GGA-PBEsol predicts that triclinic Au6CdZrSe4S2 (P1) has an energy relative to the composition-weighted average of Au6CdZrSe6 and Au6CdZrS6 in their R3 forms of 8.021 meV/atom.